Calculated properties

N diffusion along the coincidence interface of Rh(111) with N-terminated wurtzite AlN(000-1), periodic interface cell with 4:3 surface cells, 30° between the lattices, AlN strain -0.1% × -0.1% by PBEsol (remark: the same calculation in r2SCAN missed its lab check; an idealized interface) → solute segregation energy from the preferred site in bulk rhodium (negative for binding) -0.30 eV
reaction Cu(Me-amd)* → Cu* + Me-amd* on Al-terminated θ-CuAl2(001) precovered with 15.7 Al per nm², 1.46 nm² cell, Me-amd: N,N'-dimethylacetamidinate by harmonic transition-state theory on optB88-vdW//rev-vdW-DF2 (remark: the same calculation in rev-vdW-DF2 missed its lab check on clean surfaces' barriers; the surface itself rearranges; an adsorbed state may be short-lived; may be too fast, as any rise to the separated fragments isn't counted) → log10 of the forward rate constant in s⁻¹ at 200 °C 8.3, log10 of the forward rate constant in s⁻¹ at 300 °C 9.1, log10 of the forward rate constant in s⁻¹ at 400 °C 9.6
aqueous cleavage of the Si-N bond of Si(SiH3)(NH2)2-NHSiH3 (a cluster model of silicon-rich nitride) by water (helped by H3PO4), 3 additional explicit water molecules, 1 M etchant, associative mechanism by LC-ωPBE-D3(BJ)/SMD//B3LYP-D4 (remark: this method missed its lab check; the change with temperature is unreliable; probably overstates the barrier, as another protonated group would leave first; another of the molecules may react from a side branch more easily; ωB97M-V's Si-N barriers are far below those from measured etch rates) → log10(k_Eyring/s⁻¹) per bond at 80 °C with 1 mol/L etchant 6.7, log10(k_Eyring/s⁻¹) per bond at 160 °C with 1 mol/L etchant 6.9
V_O in amorphous In-Ta-O (In:Ta = 5:1 at. ratio) by HSE06 (remark: a learned potential made the glass; not checked against measurements; the RPA puts such levels lower in energy; single trapped electrons weren't searched, and may be lower in hybrids; some of its traps are shallow in r2SCAN, and may ionise in a larger cell; at some sites another trap is over 1 eV lower) → transition energy E(+2/0), standard deviation over sites 0.61 eV, spread (1σ) of the +2/0 defect transition level over sites, once any downhill hop has occurred in each charge state 0.61 eV
V_S + F near the interface of amorphous HfO2 on single-layer WS2, located in the single layer of WS2, 1.5 Å off interface #1 by HSE06+D3(BJ) (remark: one site in one model; shallow levels aren't counted; includes a wider rearrangement of the stack; its depth differs with its charge) → most stable charge state for E_F at the valence band maximum of monolayer WS2 1 e, thermodynamically stable charge state q at E_F = E_c of monolayer WS2 -2 e
α-alumina [R-3c, No. 167], substitutional C on the Al site neighboring substitutional Mg on the Al site, charge -1, spin 1/2, about C1 symmetry, nucleus: O with 1 C at 1.41 Å and 3 Al at 1.95 to 2.13 Å, 1.41 Å from the atom with the most spin by PBEsol on HSE06 geometries → ¹⁷O isotropic hyperfine coupling constant -31.2 MHz, ¹⁷O anisotropic HFCC A_aniso (A∥ = A_iso + 2A_aniso) -10.4 MHz, e²qQ/h for ¹⁷O -8.34 MHz, Voronoi spin population of the atom 0.059 electrons
breakup of surface-bound (CH3)2NNH2 into adsorbed N(CH3)2 and NH2 fragments on the (110) face of molybdenum already carrying 10.7 CO per square nanometer, 1.12 nm² surface supercell by harmonic transition-state theory on r2SCAN+rVV10//rev-vdW-DF2 (remark: the same calculation in rev-vdW-DF2 missed its lab check on clean surfaces' barriers; any barrier to entering the layer is left out; may be too fast, as any rise to the separated fragments isn't counted) → log10 of the reactive sticking coefficient at 300 °C, neglecting site blocking by the layer -0.9
wurtzite ZnO [P63mc], S on O's site next to a vacancy of O, net spin 0 μB at charge +2 and 1 μB at charge +1, in a metastable form at charge +1 by HISS + one-dimensional multiphonon theory with HSE06 coupling (remark: one charge is never the lowest (negative U); such values missed their lab check badly, and real capture can be far faster) → hole capture cross-section σ_p at 300 K via direct multiphonon emission, defect charge q = +1 before capture 3.3e-23 cm²
grain boundary diffusion of Cl along the Σ5 (310)[001] symmetric tilt grain boundary in fcc Ag by PBEsol (remark: the same calculation in r2SCAN missed its lab check) → solute segregation energy from the preferred site in bulk silver (negative for binding) -0.67 eV
the aqueous oxidation of the Ge-Si bond of GeH2F-SiH3 (a cluster model of SiGe) by peracetic acid, 3 further explicit waters, etchant at 1 mol/L, multistep oxidation by r2SCAN-D4/SMD//B3LYP-D4 (remark: this method missed its lab check; the change with temperature is unreliable; ωB97M-V's barriers for Ge and SiGe are far above those from measured etch rates) → log10(k_Eyring/s⁻¹) per bond at 80 °C with 1 mol/L etchant -0.2
α-cristobalite SiO2(101) surface with 4.9 OCH3 groups per nm², surface O atom (bonded to C and Si, and to Al of the adsorbate; 0.9 Å below the adsorbate-free surface's top heavy atom) beside reacted AlMe3 (split into C2H6Al (on O) and C2H6 (with CH3 from the slab, with no bond to the surface)), adsorbed at a surface density of 0.61 × 10¹⁴ per cm² by r2SCAN on r2SCAN+rVV10 geometries (remark: other products may be lower) → net Bader charge of the oxygen atom in the ground state -1.45 e, Bader charge of O with the core hole (hole charge included) -0.84 e
H2PO4⁻-assisted hydrolysis of the Si–O bond in Si(OSiH3)3-OH (SiO2 cluster model) in aqueous solution, 3 additional explicit water molecules, 1 M etchant, associative mechanism by PBE0-D3(BJ)/SMD//B3LYP-D4 (remark: this method missed its lab check; the change with temperature is unreliable) → log10(k_Eyring/s⁻¹) per bond at 80 °C with 1 mol/L etchant 2.5, log10(k_Eyring/s⁻¹) per bond at 160 °C with 1 mol/L etchant 2.4